## Y$_{5}$P$_{4}$Se (space group No. 71)
r²SCAN results
phonon-limited resistivity along the most conductive direction at 300 K: 14.55 μΩ cm

## Li$_{3}$Cd$_{2}$In$_{3}$ (space group No. 160)
r²SCAN results
calculated electronic band gap: 0.0 eV

## SmCuSb2 (space group P4/nmm), (113) surface
PBEsol results
surface energy per unit area: 1.0 J/m²

## AgZn$_{2}$AlTe$_{4}$ (space group No. 82)
HSE06 results
calculated E$_{g}$^dir: 1.83 eV
calculated E$_{g}$^SOC: 1.57 eV
density: 5.39 g/cc
decomposition energy ΔE$_{d}$ (compound minus competing phases): 13 meV/atom

## KNa$_{2}$ErI$_{6}$ (space group No. 5)
r2SCAN+rVV10 results
lowest zone-center optical phonon frequency: 25 cm^-1
top of the phonon spectrum at Γ with the LO–TO correction applied: 170 cm^-1
mean polar phonon frequency: 76 cm^-1

## ScIn$_{3}$S$_{6}$ (space group No. 146)
DD-r2SCANH with spin-orbit coupling results
calculated electronic band gap: 2.7 eV

## InSb (indium antimonide) (space group No. 216), temperature: 300, grain: 20
Boltzmann equation in PET-MAD, on a structure that the potential relaxed and DFT didn't results
orientationally averaged κ$_{ph}$ at T = 300 K from the BTE with MLIP force constants: 16.45 W/(m·K)
MLIP-BTE lattice thermal conductivity κ$_{L}$ in the best-conducting direction at 300 K: 16.45 W/(m·K)
lowest principal lattice thermal conductivity (LTC) at 300 K from a phonon BTE calculation with a machine learning potential (MLP): 16.45 W/(m·K)
ratio of κ$_{L}$ along the most conductive direction to that along the least conductive at 300 K (Boltzmann transport, ML interatomic potential): 1.00
isotopically pure mean κ$_{L}$ at 300 K (MLIP, BTE): 16.55 W/(m·K)
MLIP-BTE average phonon linewidth normalized by frequency at 300 K: 0.98 %
lab value: thermal conductivity = 17 W/(m K) (zincblende, 298 K)

## Cd$_{5}$Se$_{4}$S (space group No. 44), (110) surface plane
r2SCAN+rVV10 results
surface energy per unit area: 0.7 J/m²

## Ga$_{2}$SiSe (space group No. 122)
r2SCANh results
ε$_{inf}$: 10.26
lowest zone-center optical phonon frequency: 75 cm^-1
top of the phonon spectrum at Γ with the LO–TO correction applied: 424 cm^-1

## Cs$_{2}$PdCl$_{6}$ (cesium hexachloropalladate(IV)) (space group No. 225)
r2SCAN+rVV10 results
shear modulus: 9 GPa
elastic modulus: 23 GPa

## Mg$_{2}$TeO$_{5}$ (space group No. 15)
r²SCAN results
mean atomic volume: 11 Å³ per atom

## HfWO$_{4}$ (space group No. 141), temperature: 300, grain: 20, mass of: Hf, mass: 91.2
Boltzmann equation in r2SCAN+U, with Hf's mass set to 91.2 results
average frequency-normalised phonon broadening at 300 K from Boltzmann transport in r2SCAN+U with a modified mass for one element: 2.40 %
coherence fraction κ$_{C}$/κ$_{L}$ at 300 K (r2SCAN+U, BTE, one element's mass changed): 7.26 %
four-phonon scattering fraction for heat-carrying phonons at 300 K (BTE, r2SCAN+U, one element's mass changed): 3.6 %
phonon MFP at 50% κ$_{L}$ accumulation at 300 K from the r2SCAN+U BTE with the atomic mass of one element modified: 32.1 nm